DFT results

Task: estimate the RPBE on rescaled r2SCAN geometries result for O bound to the Ni vacancy in orthorhombic NiSi (nickel silicide) in Pnma, No. 62 (remark: not checked against measurements).
Answer: base-10 logarithm of the number of vacancies per host atom needed to bind half of the oxygen atoms at 100 °C -27.3, base-10 logarithm of the number of vacancies per host atom needed to bind half of the oxygen atoms at 400 °C -15.1 and base-10 logarithm of the number of vacancies per host atom needed to bind half of the oxygen atoms at 800 °C -9.4

Q: What does HSE06 ΔSCF on r2SCAN geometries give for an O atom (neighbours Ga at 1.90 Å (which has 4 O), Zn at 1.92 Å (4 O), Ga at 1.95 Å (5 O), Zn at 2.40 Å (4 O); 2.44 Å from the defect) at interstitial H (charge -1; as H on metal; nearest metals Ga at 1.7 Å, Zn at 1.9 Å, Zn at 2.6 Å, Ga at 3.1 Å and Ga at 3.3 Å) in amorphous In-Ga-Zn oxide (In:Ga:Zn = 1:4:1) (remark: not checked against measurements; a learned potential made the glass; usually not the lowest form at this charge; without the cell's charged background, about 0.2 eV higher per unit of positive charge)?
A: The E$_B$(O 1s) − ⟨E$_B$(O 1s, defect-free film)⟩ is -0.51 eV.

Q: What does rev-vdW-DF2 give for the band of the rock of CH3 bonded to C (mixed with the rock of CH3 bonded to N; the lower in wavenumber of 2 such; one mode per cell) at the reacting site after the step O-H* + (O)2Hf(NEtMe)2* → (O)3Hf(NEtMe)* + HNEtMe (earlier: Hf(NEtMe)4 binds at O-H and loses NEtMe as HNEtMe, then the grafted group loses NEtMe as HNEtMe to another O-H) on amorphous SiO$_2$ surface model (OH coverage = 4.1 nm⁻²) (lateral cell size 1.5 nm²) (remark: such values missed their lab check in r2SCAN+rVV10; one small patch, and a learned potential made the glass; the product may have lower forms)?
A: The harmonic frequency ω is 1068 cm^-1.

Task: estimate the r2SCAN result for TiO2 in I41/amd (anatase structure, in tension along [110], other stresses relaxed) (remark: past the first instability in r2SCAN).
Answer: d$_{min}$(Ti–O) at peak stress (neighbor pairs of the unstrained lattice) 1.83 Å and maximum Ti–O bond length at peak stress (bonds as defined in the unstrained crystal) 2.29 Å

Q: What does ωB97X-D3(BJ) give for gaseous Ti(N(CH3)2)(CH3)Cl2?
A: The permanent electric dipole moment (μ) is 3.93 D.

Q: What does HSE06 give for the N$_{S}$-N$_{S}$ associate in 2H-MoS$_2$ in P6$_3$/mmc, No. 194 (2H polytype, at the measured lattice, charge 0, D3h symmetry, local vibrational mode: the 2nd highest of 4, 2-fold degenerate) (remark: the structure may be metastable in r2SCAN)?
A: The harmonic frequency ω is 689 cm^-1.

Q: What does r2SCAN on r2SCAN+rVV10 geometries give for a Sn atom (in C4H13N2OSn; bonded to O and 2 N, and to 3 O of the surface) of the adsorbed product of the step O-Sn(NMe2)3* + H2O → O-Sn(NMe2)2(OH)* + HNMe2 (earlier: Sn(NMe2)4 binds at O-H and loses NMe2 as HNMe2) on am-InGaZnO$_4$ with a surface OH concentration of 6.9 per nm² (0.86 nm⁻² coverage) (remark: one small patch, and a learned potential made the glass; the surface is metastable, as it has a lower form; the product may have lower forms)?
A: The ground-state Bader charge of Sn is 2.37 e, the Sn Bader charge (core-hole state, incl. hole charge) is 2.61 e and the Bader electron gain ΔN of the adsorbate in response to core ionization (overestimates the transferred charge) is 0.33.

Task: estimate the harmonic transition-state theory on RPBE//rev-vdW-DF2 result for the dissociation of adsorbed Si$_3$H$_8$ into adsorbed SiH$_3$SiH$_2$SiH$_2$ and H on Br-covered, Si-terminated tetragonal MoSi$_2$(112) (6.5 Br nm⁻²) (simulation cell of 1.24 nm² in the surface plane) (remark: the layer has a lower arrangement that the search missed; the surface itself rearranges; the layer rearranges into a higher form than its reference, and a lower one may exist).
Answer: decadic logarithm of the reactive sticking coefficient at 300 °C in the absence of blocking by the layer -23.4

Q: What does harmonic transition-state theory on r2SCAN+rVV10//rev-vdW-DF2 give for the reaction Mo(CH2CHCH2)Cp(CO)2* → MoCp(CO)2* + CH2CHCH2* on Mo(110) precovered with 9.1 NH per nm² (1.75 nm² cell) (remark: the same calculation in rev-vdW-DF2 missed its lab check on clean surfaces' barriers; the layer has a lower arrangement that the search missed; the layer rearranges into a higher form than its reference, and a lower one may exist; the barrier may be far too high, as the top wasn't joined to the reactant; no saddle, as the path falls straight to the products; may be too fast, as any rise to the separated fragments isn't counted)?
A: The log10 k$_{fwd}$ (s⁻¹) at 200 °C is 10.8, the log10 k$_{fwd}$ (s⁻¹) at 300 °C is 11.2, the log10 k$_{fwd}$ (s⁻¹) at 400 °C is 11.5 and the decadic logarithm of the reactive sticking coefficient at 300 °C in the absence of blocking by the layer is 0.0.

Task: estimate the r2SCAN+rVV10 result for a polar o-phase (Pca21) HfO$_2$ (001) film with 6 layers of metal ions and vacuum on both sides (polar axis c, 1×2 cell, with 2 × (OH⁻ added on the positive face and H⁺ added on the negative face), doped with 1 La for Hf and 1 interstitial H per 52 Å² cell, dopants in the middle layers) (remark: not checked against measurements).
Answer: average bond-vector distortion on doping, cation layer 1 counted from the P⁺ face 0.01 Å, average bond-vector distortion on doping, cation layer 2 counted from the P⁺ face 0.02 Å, average bond-vector distortion on doping, cation layer 3 counted from the P⁺ face 0.07 Å, average bond-vector distortion on doping, cation layer 4 counted from the P⁺ face 0.28 Å, average bond-vector distortion on doping, cation layer 5 counted from the P⁺ face 0.56 Å and average bond-vector distortion on doping, cation layer 6 counted from the P⁺ face 0.60 Å

Task: estimate the r2SCAN on r2SCAN+rVV10 geometries result for a Si atom (in a molecule with no bond to the surface; bonded to 3 O and C) of intact adsorbed SiPh(OMe)3 on hydroxylated α-Al2O3(0001), with 15.3 bridging OH per nm² (coverage 0.73 per nm²).
Answer: ground-state Bader charge of Si 3.10 e, Si Bader charge (core-hole state, incl. hole charge) 2.97 e and Bader electron gain ΔN of the adsorbate in response to core ionization (overestimates the transferred charge) 0.07

Task: estimate the PBE0-D3(BJ) on r2SCAN+rVV10 geometries result for the reaction Al-O + H2 → Al-H + H-O of one molecule with one Al-O bond in glassy Al$_2$SiO$_5$ (at one 1.7 Å bond selected for low transition-state and product energies, attacked Al coordinated by 4 O, leaving O by 2 Al, Al–O–Al angle 126°) (remark: the same calculation in r2SCAN+rVV10 missed its lab check on reaction energies; a learned potential made the glass; the search is unsure in glasses with a metal; the attacked bond doesn't fully break).
Answer: overall reaction energy from the free gas molecule and guest-free glass to the product (negative if downhill) 0.16 eV